Calculated properties

Formula	Space group	Functional	Result	experiment
Cr2RuRh9	P4/mmm	DFT (r2SCAN)	maximum integrated spin magnetization within an atomic sphere 2.74 μB	-
Ti6Nb2Bi	P2_1/m	DFT (r2SCAN)	maximum integrated spin magnetization within an atomic sphere 0.95 μB	-
Cs2SrEuBi2	P-4m2	r2SCAN+rVV10	maximum integrated spin magnetization within an atomic sphere 6.97 μB	-
Ti2Co3Ir3	Pmmm	DFT (r2SCAN)	maximum integrated spin magnetization within an atomic sphere 1.60 μB	-
SrCaYRuO6	Pc	DFT (r2SCAN)	maximum integrated spin magnetization within an atomic sphere 1.60 μB; relative energy of the lowest-lying non-altermagnetic spin structure (lowest altermagnet taken as zero) -0.3 meV per magnetic atom	-
La3Co2Ga9	Immm	DFT (r2SCAN)	maximum integrated spin magnetization within an atomic sphere 1.51 μB	-
Zr2Mo3Cr	R-3m	DFT (r2SCAN)	maximum integrated spin magnetization within an atomic sphere 2.31 μB	-
CrTa2O5N	Pmn2_1	r2SCAN+U	maximum integrated spin magnetization within an atomic sphere 2.45 μB; relative energy of the lowest-lying non-altermagnetic spin structure (lowest altermagnet taken as zero) -1.4 meV per magnetic atom	-
NbVIr2	P4/mmm	DFT (r2SCAN)	maximum integrated spin magnetization within an atomic sphere 1.36 μB	-
V2CoPt	P4/mmm	DFT (r2SCAN)	maximum integrated spin magnetization within an atomic sphere 1.13 μB	-
C8H2Mn2O6	R-3	r2SCAN+rVV10	maximum integrated spin magnetization within an atomic sphere 4.05 μB	-
K2MnF4	I4/mmm	r2SCAN+U	maximum integrated spin magnetization within an atomic sphere 4.22 μB	ordered moment 4.54 μB (K2NiF4 type, single crystal, for Mn, 4.2 K, neutron scattering)
MoOF2	Immm	r2SCAN+U+rVV10	maximum integrated spin magnetization within an atomic sphere 1.13 μB	-
Ta6FeAs2	P-62m	DFT (r2SCAN)	maximum integrated spin magnetization within an atomic sphere 0.54 μB	-
Fr2PaI6	Fm-3m	r2SCAN+rVV10	maximum integrated spin magnetization within an atomic sphere 1.03 μB	-
MnAs4	C2/m	DFT (r2SCAN)	maximum integrated spin magnetization within an atomic sphere 3.81 μB	-